Computed values

crystal & case & theory & remark & shortest axis of the pseudocubic unit cell [Å] & b$_{pc}$ (a$_{pc}$ ≤ b$_{pc}$ ≤ c$_{pc}$) [Å] & longest pseudocubic axis [Å] \\
\hline
tetragonal ZrO$_{2}$ (P42/nmc) with cation sites 6.25% occupied by Ge and O sites 1.56% vacant, uncompensated & fully relaxed, single Zr$_{30}$Ge$_{2}$O$_{63}$ SQS & DFT-PBEsol & not checked against measurements & 5.065 & 5.068 & 5.176 \\
monoclinic (P21/c) ZrO2 with Si on 6.25% of the cation sites & clamped to the polar phase's (001) plane at +1% biaxial strain, in its own lowest orientation, one quasi-random Zr30Si2O64 cell & DFT (r2SCAN) & not checked against measurements & 5.110 & 5.205 & 5.382 \\
P21/c HfO$_{2}$ with 6.25% of the cations replaced by Al, charge-balanced by O vacancies at 1.56% site concentration & polar-phase (111) in-plane lattice, ε$_{∥}$ = +3%, this phase in its lowest-energy epitaxial orientation, single quasirandom Hf$_{30}$Al$_{2}$O$_{63}$ supercell & DFT (r2SCAN) & not checked against measurements & 4.975 & 5.146 & 5.282 \\
monoclinic (P21/c) Hf0.5Zr0.5O2 & clamped to the polar phase's (111) plane at -1% biaxial strain, in its own lowest orientation, one quasi-random Hf16Zr16O64 cell & DFT-PBEsol & not checked against measurements; the monoclinic phase is strongly distorted & 5.055 & 5.164 & 5.369 \\